Simulation summary

[r2SCAN] Au₃CsO₄ in C2/m, monoclinic: calculated density = 7.27 g/cm^3, ΔE vs. competing phases = 36 meV atom⁻¹, cohesive energy = 3.26 eV/atom
[r2SCAN] Nb₃Hg₂TeS₆ in P-62m, hexagonal: net magnetic moment μ = 0.00 Bohr magnetons per atom